DFT results

r2SCAN+rVV10 gives the reaction Nb-O + HBr → Nb-Br + H-O of one molecule with one Nb-O bond in amorphous Nb2O5 (at one 2.15 Å bond picked for a low product, with the attacked Nb bonded to 6 O, and the leaving O to 3 Nb at angles of 100° and 103° to the bond, in the product) (remark: a learned potential made the glass; other bonds change too; the molecule splits at another bond first; the attacked bond doesn't fully break) a distance from the attacked Nb to the leaving O of 2.15 Å, a distance from the attacked Nb to the molecule's Br of 2.46 Å, a distance from the molecule's Br to the transferred H of 3.06 Å and a distance from the leaving O to the transferred H of 1.00 Å.